DFT results

r²SCAN gives a silver-for-titanium substitution (Ag(Ti)) in tetragonal lead titanate (site fraction 1/8) a unit-cell parameter a of 3.850 angstrom, a c of 4.505 angstrom, an average distance from the dopant site to its 5 nearest neighbors of 2.068 angstrom and a volume change per atom of 0.812 %. HSE06 predicts that ZrRh6Ge4 (zirconium rhodium germanide) (space group P-6m2) has a ΔEf of -0.86 eV per atom. MS0 gives the (11-20) face of Pb2SnSeTe2 (space group P3m1) (6.7 Å thin film) an electron affinity (EA) of 4.00 eV. GGA-PBEsol gives a neutral nitrogen vacancy (V(N)) in SrLaRh2N2 (strontium lanthanum rhodium nitride) (space group P-4m2) (24-atom simulation cell) a density of states within about 0.4 eV of the Fermi energy of 0.616 states/eV per atom. r²SCAN gives a (010) film of GdSi (about 8 Å thick) a density of states within about 0.2 eV of the Fermi energy of 0.325 states/eV per atom, a DOS spin polarization near EF of 63.95 % and a maximum local spin moment of 7.325 Bohr magnetons. r²SCAN gives a silver-for-vanadium substitution (Ag(V)) in CV2 (space group P-3m1) (site fraction 1/18) a unit-cell parameter a of 2.893 angstrom, a c of 4.529 angstrom, an average distance from the dopant site to its 3 nearest neighbors of 2.244 angstrom and a volume change per atom of 1.796 %. PET-OMat-S (machine-learned potential) predicts that AgCuIn2S4 (space group I-42m) has a modulus of rigidity (Hill average) of 19.16 GPa, a VRH Young's modulus of 51.88 GPa, an elastic modulus C11 of 74.41 GPa, an elastic modulus C12 of 54.29 GPa, an elastic modulus C13 of 50.40 GPa and an elastic modulus C33 of 72.94 GPa. HSE06 gives the (10-10) surface of Pt3Cu2 (space group P-3m1) (4.7 Å film) a density of states within about 0.2 eV of the Fermi energy of 0.572 states/eV per atom. HSEsol gives a thallium-for-indium substitution (Tl(In)) (9-fold site) in intermetallic La3NiIn5 (space group P31m) (site fraction 1/15) a density of states within about 0.4 eV of the Fermi energy of 0.368 states/eV per atom. r²SCAN predicts that the (110) surface of TaMnRuGa (space group F-43m) (8.5 Å film) (remark: doubtful: it includes the strain energy of another functional's geometry) has a surface formation energy of 1.83 J/m^2. r²SCAN predicts that a rhenium-for-cobalt substitution (Re(Co)) (12-fold site) in intermetallic Co2Al5 (space group P6_3/mmc) (site fraction 1/8) has a density of states within about 0.4 eV of the Fermi energy of 0.364 states/eV per atom. HSE12s predicts that the (11-20) face of BaCu2Si (barium copper silicide) (space group P6_3/mmc) (10.3 Å thin film) (remark: doubtful: it includes the strain energy of another functional's geometry) has a surface formation energy of 0.78 J/m^2. vdW-DF3-opt2 predicts that a sheet of Ta3CSe3 (space group R-3) (2 monolayers) has a cleaving energy of 0.40 J/m^2. r2SCAN+rVV10+SOC gives the (110) face of intermetallic La5YAg4 (space group P4/mmm) (10.6 Å thin film) a density of states within about 0.2 eV of the Fermi energy of 1.155 states/eV per atom. LDA predicts that In substituting for Al in Ti4AlN3 (space group P63/mmc) (25% In) has a calculated HOMO-LUMO gap of 0.000 eV. GGA-PBEsol predicts that a neutral Al vacancy (site 4 of 4) in InGaAl4As6 (space group P3m1) (48-atom cell) (remark: doubtful: the moment doesn't fit the electron count, so bands are partly filled on this k-mesh) has a calculated largest eigenvalue gap in the neighborhood of the Fermi level of 0.522 eV and a calculated HOMO-LUMO gap of 0.000 eV.